MnSb2O6Te (C2/c) was studied in r2SCAN+U, where its quadrupole coupling size (Sb) equals 464 MHz, its highest NQR line (Sb) equals 139 MHz, its field gradient Vzz (Te) equals -54.2 ×10²¹ V/m² and its field gradient's asymmetry (Te) equals 0.65.

Gd2CuZnAs2O2 (P-4m2) was studied in DFT (r2SCAN), where its quadrupole coupling size (Cu) equals 6.45 MHz, its highest NQR line (Cu) equals 3.23 MHz, its field gradient Vzz (Zn) equals 0.00 ×10²¹ V/m², its field gradient Vzz (As) equals -8.76 ×10²¹ V/m², its field gradient's asymmetry (As) equals 0.64 and its quadrupole coupling size (As) equals 65.9 MHz.

Within r2SCAN+U+rVV10, Na2Mn2(C2O4)(SO3)2·2H2O (C2/c) is found to have a quadrupole coupling size (S) of 35.7 MHz and a highest NQR line (S) of 17.9 MHz.

CaNi4Ge6 (calcium nickel germanide) (I-42m) was studied in DFT (r2SCAN), where its quadrupole coupling size (Ni) equals 5.80 MHz and its highest NQR line (Ni) equals 3.02 MHz.